First-principles data

Cl_Si defect 3.3 Å beneath the Ni/Si-terminated (010) surface of NiSi, cell edges b₀ < a₀ < c₀ by rev-vdW-DF2 => height of Cl above the clean surface's top atoms -3.26 Å, displacement of Cl from the lattice site 0.22 Å, distance from Cl to the nearest Ni 2.24 Å, Bader charge of Cl -0.51 e, largest displacement of a host atom 0.21 Å
Cl in place of one Mo atom 2.4 Å below the Si-terminated hexagonal MoSi2(10-11) surface, Cl relaxes off the site by rev-vdW-DF2 (remark: metastable, as a structure with a displaced host atom lies over 1 eV lower) => height of Cl above the clean surface's top atoms -2.51 Å, displacement of Cl from the lattice site 0.89 Å, distance from Cl to the nearest Si 2.21 Å, distance from Cl to the nearest Mo 2.43 Å, Bader charge of Cl -0.85 e, largest displacement of a host atom 0.42 Å